CuAg2Al3S6 (copper silver aluminum sulfide) (space group #5) was studied in TM, where its alloy formation enthalpy from the P-4m2 parent compounds CuAlS2 and AgAlS2 equals 15.87 meV/atom.
Cu2AgAl3S6 (copper silver aluminum sulfide) (space group #5) was studied in hybrid DFT (HSE06) (remark: doubtful: it includes the strain energy of another functional's geometry), where its alloy formation enthalpy from the P-4m2 parent compounds CuAlS2 and AgAlS2 equals 11.80 meV/atom.